{"compound": "O₆PbSrZr₂", "space_group": "P4/mmm", "method": "DFT (PBE)", "remark": "doubtful: it includes the strain energy of another functional's geometry", "formation enthalpy [eV atom⁻¹]": -2.9}
{"compound": "MgO₂Zn", "space_group": "P4̄m2", "system": "-0.5% (001) biaxial strain", "method": "rigid-ion Morse (force field)", "E_strained − E_unstrained [meV per atom]": 0.135, "direction-averaged in-plane stress σip (positive for tension) [GPa]": -0.364}
{"compound": "CdZnSe2", "space_group": "P3m1", "system": "+1.5% uniaxial strain along [0001]", "method": "PBE+D3(BJ)", "hole conductivity effective mass (directional harmonic mean) [m_e]": 0.198, "E_strained − E_unstrained [meV per atom]": 1.371, "uniaxial stress (tension positive) [GPa]": 1.058}
{"compound": "Hf₃N₄Ti", "space_group": "Cmmm", "system": "+1% (100) biaxial strain", "method": "DFT (LDA)", "density of states within about 0.2 eV of the Fermi energy [states/eV per atom]": 0.359}
{"compound": "AlAs₂Ga₄InP₄", "space_group": "Cm", "method": "DFT (PBEsol)", "computed E_gap [eV]": 1.2}
{"compound": "NbZrN2", "space_group": "P3m1", "system": "+1.5% shear strain between [0001] and [1-100]", "method": "DFT (PBEsol)", "density of states within about 0.2 eV of the Fermi energy [states/eV per atom]": 0.707, "mean magnitude of the group velocity on the Fermi surface [10⁵ m/s]": 2.893, "E_strained − E_unstrained [meV per atom]": 0.359, "shear stress τ [GPa]": 0.577}
{"compound": "AuCo₂NaO₃", "space_group": "P2₁2₁2₁", "method": "DFT (r2SCAN)", "largest single-site spin moment (m_max) [μB]": 2.550}
{"compound": "GeSi", "space_group": "Cm", "method": "HSEsol", "computed Eg (direct) [eV]": 0.921}